Calculated properties

Q: What does r²SCAN+rVV10 give for the reaction SiCl2(g) + H* → SiHCl2* (insertion in a surface bond) at a surface Ge atom on H-covered Ge(110) (cell cross-section 1.36 nm² parallel to the surface)?
A: The Si-Ge internuclear distance across the new bond in the optimized product structure is 2.40 angstrom and the Si-H internuclear distance across the new bond in the optimized product structure is 1.48 angstrom.